Calculations on NaMnCl3 (10-11) (R-3) (slab thickness = 16.2 Å) with PBEsol (remark: doubtful: the result may have an error that comes from the set-up or the analysis) yield a maximum local spin moment of 4.436 μ_B.
With rVV10, we obtain for Cd4Sn8Zn4O15N (Cm) (remark: doubtful: the moment doesn't fit the electron count, so bands are partly filled on this k-mesh) a maximum local spin moment of 0.107 μ_B.
With r2SCAN, we obtain for K6Fe2O5 (Cm) a maximum local spin moment of 3.275 μ_B.
Calculations on iron substituting for rhodium (FeRh) (site 4 of 5) in Ru7Rh5 (P3m1) (doped with 6.67% iron) with HISS yield a maximum local spin moment of 3.748 μ_B.
Calculations on the (001) surface of Rb3Mn2Br7 (I4/mmm) (13.6 Å film) with r2SCAN (remark: not the ground state) yield a maximum local spin moment of 4.607 μ_B.
Calculations on silver substituting for nickel (AgNi) (site 1 of 2) in T′-La4Ni3O8 (site fraction 1/6) with PBEsol (remark: doubtful: the cells may be in different spin or electronic states, so their differences needn't come from the stated change) yield a maximum local spin moment of 0.405 μ_B.
Calculations on Cs2MnF2Cl4 (I4/mmm) with HISS yield a maximum local spin moment of 2.909 μ_B.
With PBEsol+U, we obtain for the (001) surface of SrAgCrTe3 (P21/m) (9.4 Å film) a maximum local spin moment of 3.877 μ_B.